crystal & symmetry & system & functional & remark & substitution energy [eV] \\
\hline
HgPbSSe & P3m1 & substitutional Ga on the Pb site, 1 in every 9 substituted & HSE & doubtful & 0.75 \\
ScSbTe & I4/mmm & substitutional Cl on the Te site, 1 in every 10 substituted & GGA-PBEsol & doubtful & -0.84 \\
HfTa$_4$C$_5$ (hafnium tantalum carbide) & I4/m & substitutional S on the C site (next to 2 Hf and 4 Ta), 1 in every 15 substituted & r²SCAN & - & 1.36 \\
B1 InP & - & substitutional Y on the In site, 1 in every 16 substituted & GAM & doubtful & -2.26 \\
Ti3SiGe2 & P63/mmc & Nb substituting for Ti (next to 6 Ge), 1 in 18 & HSE & - & 0.59 \\
Y$_3$RhSi$_3$ (yttrium rhodium silicide) & P-1 & substitutional Pt on the Rh site, 1 in every 4 substituted & SOGGA11 & - & -0.27 \\
AgAs$_2$ (silver arsenide) & P2$_1$/c & substitutional Cd on the Ag site, 1 in every 8 substituted & r2SCAN-L & doubtful: it includes the strain energy of another functional's geometry & 0.09 \\
CaIn$_2$Bi$_2$ intermetallic & P6$_3$/mmc & substitutional La on the Ca site, 1 in every 6 substituted & r²SCAN & doubtful: it includes the strain energy of another functional's geometry & 0.07 \\
In5NAs3Sb & R3m & Te substituting for Sb, 1 in 4 & PET-MAD-S 1.6 (machine-learned potential) & - & -0.65 \\
Tl2ZrBr6 & R-3 & Pb substituting for Tl, 1 in 8 & LDA & doubtful: it includes the strain energy of another functional's geometry & 1.07 \\
CaNbPd$_6$ intermetallic & P4/mmm & substitutional Mg on the Ca site, 1 in every 4 substituted & GGA-PBEsol & - & 0.04 \\
ordered Mg$_{0.5}$Zn$_{0.5}$S$_{0.75}$Se$_{0.25}$ & R3m & substitutional In on the Zn site (next to 4 S), 1 in every 8 substituted & GGA-PBEsol & - & 1.51 \\